Simulation summary

Mo(CO)5* → Mo(CO)4* + CO* on the Mo/Si-terminated tetragonal MoSi2(110) surface | rev-vdW-DF2 (remark: this method missed its lab check; a pose with a barely broken bond is lower; the barrier may be far too high, as the path may not begin at the reactant's lowest pose; no saddle, as the path falls straight to the products) | energy of the proposed path's top above the adsorbed reactant: 0.30 eV
Si(100)-(2×1), with one F on each dimer atom, C atom (in C9H17HfN2; bonded to H, 2 C and Hf; one of 5 alike) of reacted HfCp(NMe2)3 (split into C9H17FHfN2 (with F from the slab, with no bond to the surface) and C2H6N (on Si)), coverage 0.85 per nm² | r2SCAN ΔSCF on r2SCAN+rVV10 geometries (remark: not checked against measurements; other products may be lower) | core-level C 1s binding-energy shift (relative to C bonded to H, 2 C and Hf in gaseous HfCp(NMe2)3): 0.48 eV | initial-state part of the C 1s shift (relative to C bonded to H, 2 C and Hf in gaseous HfCp(NMe2)3): 1.37 eV | final-state (screening) part of the C 1s shift (relative to C bonded to H, 2 C and Hf in gaseous HfCp(NMe2)3): -0.89 eV
amorphous In-Ga-O with In:Ga = 1:5, O atom (bonded to 3 Ga; 2.38 Å from the defect) at an O vacancy holding two H (charge 0; as two H on metals; the missing O was bonded to 3 Ga; nearest metals Ga at 1.9 Å, Ga at 1.9 Å, Ga at 2.1 Å, Ga at 3.1 Å and Ga at 3.6 Å) | LAK on r2SCAN geometries (remark: such values missed their lab check; a learned potential made the glass) | quadrupole coupling C_Q of ¹⁷O: 5.75 MHz
a (001) superlattice of anatase TiO2 and ZrO2, 5 and 1 cation planes in turn, stress-free, space group C2, the ideal anatase cell's axes a ≤ b | DFT (PBEsol) (remark: not checked against measurements; functionals disagree on whether it's polar) | mean polar displacement of Ti along a: 0.011 Å | mean polar displacement of Ti along b: 0.011 Å | mean polar displacement of Ti along c: 0.000 Å
aqueous oxidation of the Si-H bond of Si-H at a corner of a ten-atom cage cut from silicon and capped with H, as on a (111) face (a cluster model of silicon) by H2O2 with NH3, 3 further explicit waters, etchant at 1 mol/L, its parts already together, multistep oxidation | ωB97M-V/C-PCM//B3LYP-D4 (remark: this method missed its lab check; probably too high, as this functional overestimates saddles with a long O-O bond) | Gibbs energy of the second transition state relative to the separated reactants (H-O forms, Si-H breaks, O-O breaks and H transfer, 25 °C): 124.6 kJ/mol
polar orthorhombic (Pca21) HfO2 with Sc on 12.5% of the cation sites and Mo on 6.25% of the cation sites, stress-free, one quasi-random Hf26Sc4Mo2O64 cell | DFT (PBEsol) (remark: not checked against measurements) | lattice constant a: 5.233 Å | lattice constant b: 5.004 Å | lattice constant c: 5.033 Å
an O vacancy with added H near the interface of SiO2 on Si(001), 5.3 Å into the amorphous SiO2 from interface 1 | r2SCAN meta-GGA (remark: one site in one model; not checked against measurements) | binding energy (positive if bound) relative to a free H atom (charge +1 before and after): 4.93 eV | binding energy (positive if bound) relative to a free H atom (charge 0 before and after): 1.05 eV | binding energy (positive if bound) relative to a free H atom (Fermi level at the VBM of Si): 1.71 eV | binding energy (positive if bound) relative to a free H atom (Fermi level at mid-gap of Si): 1.33 eV | binding energy (positive if bound) relative to a free H atom (Fermi level at the CBM of Si): 1.05 eV
amorphous InGaZnO4 (cooled at 270 K/ps), H atom (neighbours Ga at 1.68 Å (which has 2 O), Ga at 1.85 Å (4 O); nearest O at 2.33 and 2.52 Å) at an O vacancy with one H 2.7 Å away (charge -1; as H on metal; the missing O was bonded to 1 In, 1 Ga and 1 Zn; the metals nearest to the vacant site are In at 1.3 Å, Ga at 1.6 Å, Zn at 2.7 Å, In at 3.1 Å and Ga at 3.4 Å) | LAK on r2SCAN geometries (remark: such values missed their lab check, which had only other elements; a learned potential made the glass; metals trap two of the electrons, and in HSE06 such forms are almost never as stable as charge +1) | quadrupole coupling C_Q of ²H: 0.071 MHz | field-gradient asymmetry η: 0.11
4H-SiC (P63mc), La on C's site, 4H polytype, hexagonal (h) C site, charge +3, La relaxed off the site | HSE06 hybrid DFT (remark: from a small supercell, whose images affect the defect strongly) | distance from La to Si (the 2 nearest Si among the neighbors of La and of its starting site): 2.45 Å | stretching force constant between La and Si (the 2 nearest Si among the neighbors of La and of its starting site): 15.5 eV/Å² | distance from La to C (the 2 nearest C among the neighbors of La and of its starting site): 2.56 Å | stretching force constant between La and C (the 2 nearest C among the neighbors of La and of its starting site): 4.4 eV/Å² | distance from La to C (the 3rd to 4th nearest C among the neighbors of La and of its starting site): 2.59 Å | stretching force constant between La and C (the 3rd to 4th nearest C among the neighbors of La and of its starting site): 3.9 eV/Å²
amorphous In-Zn oxide (In:Zn = 1:1), In atom (with a share of the trapped electrons; neighbours O at 2.15, 2.28, 2.28 and 2.30 Å; nearest metal In at 2.96 Å; 5.11 Å from the defect) at interstitial H (charge -1; as a hydroxyl; nearest metals Zn at 2.6 Å, Zn at 2.6 Å, In at 2.7 Å, In at 2.7 Å and Zn at 3.0 Å) | HSE06 ΔSCF on r2SCAN geometries (remark: not checked against measurements; a learned potential made the glass; it may ionize in a larger cell; metals trap two of the electrons, and in HSE06 such forms are almost never as stable as charge +1; includes a lasting rearrangement of the glass; without the cell's charged background, about 0.2 eV higher per unit of positive charge) | core-level In 3d binding-energy shift (relative to its element's mean in the defect-free film): 0.04 eV
cubic Al$_{4}$Sb$_{3}$As (P$\bar{4}$3m), $\mathrm{Be_{Al}}$, an ordered alloy | r2SCAN+rVV10 with HSE06 band edges + a hydrogenic model with r2SCAN's band mass (remark: spin-orbit coupling matters here, and is left out; this method missed its lab check) | transition level above valence band (0/-1): 0.06 eV | transition level below conduction band (0/-1): 1.36 eV
rock salt ZnO with Zr on 2.08% of the cation sites and compensating vacancies on 2.08% of the cation sites, stress-free, one quasi-random Zn46ZrO48 cell | DFT-LDA (remark: not checked against measurements) | lattice constant a: 4.220 Å